First-principles data

When BeKP(0001) in P6$_3$/mmc, hexagonal is calculated with r²SCAN (remark: may be polar), the surface energy σ is 1.2 J m-2.
When Al$_3$InN$_4$(111) in I$\bar{4}$2m, tetragonal is calculated with r²SCAN (remark: may be polar), the surface energy σ is 2.8 J m-2.